DFT results

compound  case  functional  remark  E_TS − [E(neutral passivated site) + E(NH3, gas)] [eV]
unsaturated bond on a Si atom bonded to three other Si atoms, close to the interface of Al2O3 on Si(001)  0.9 Å into the Si from interface 1, the upper (001) face of Si against Al2O3, total charge 0, reaction: Si-H + NH3 → Si-NH2 + H2  HSE06  one path at one site in one model; an end point may not be fully relaxed; more than one step, with one saddle converged; not checked against measurements  1.87
gallium dangling bond back-bonded to three nitrogen atoms near the interface of SiO2 on polar Al0.25Ga0.75N faces  0.6 Å into the Al0.25Ga0.75N from interface 1, the metal face, (0001), of Al0.25Ga0.75N against SiO2, total charge 0, reaction: among the atoms of Ga-H + NH3, a step that breaks Ga-H, Ga-O and N-H and forms Al-N, Al-H, Ga-O and H-H  HSE06  one path at one site in one model; a more direct path may be much lower; the H2 is bound to the site; not checked against measurements  0.41
threefold-coordinated Si atom with one dangling bond and three O neighbours, near the interface between SiO2 and Si0.75Ge0.25(110) strained to the Si lattice  4.3 Å into the amorphous SiO2 from interface 2, total charge 0, reaction: Si-H + NH3 → Si-NH2 + H2  HSE06  one path at one site in one model; an end point may not be fully relaxed; may include a change elsewhere in the stack; more than one step, with one saddle converged; not checked against measurements  1.81